Computed values

CH3 surface species on ScSi(010) with Sc and Si in the topmost layer (axis lengths c < a < b)
functional: RPBE//rev-vdW-DF2
remark: the same calculation in rev-vdW-DF2 missed its lab check; the program warned about an electronic state
adsorption energy (negative if bound): -1.90 eV
formation energy (against CH4(g) and H2(g)): 0.48 eV

diamond cubic Si (space group #227), cadmium at an interstitial site (Cd_i), spin state with total moment 0 μB for defect charge +2 and 1 μB for defect charge +1
functional: HSE06 hybrid DFT
remark: one charge is never the lowest (negative U); such energies were too low in their lab check
vertical emission energy if radiative (electron capture at charge +2): 0.54 eV
vertical photoionization energy (electron release from charge +1): 0.56 eV
vertical emission energy if radiative (hole capture at charge +1): 0.58 eV
vertical photoionization energy (hole release from charge +2): 0.60 eV

an adatom of S on the Se face on free-standing monolayer WSSe (Janus 2H)
functional: r2SCAN+rVV10
remark: the same atoms are lower as another defect; not checked against measurements
formation energy when neutral (from α-S): 1.47 eV

monoclinic HfO2 (space group P21/c), interstitial O next to interstitial O, charge +1, spin 1/2, about C1 symmetry, nucleus: O with 1 O at 1.37 Å and 3 Hf at 2.21 to 2.82 Å, part of the defect and with the most spin
functional: HSE06 hybrid DFT
remark: the sign means little, as η is near 1
quadrupole coupling eQVzz/h of ¹⁷O: 14.3 MHz
field-gradient asymmetry η: 0.93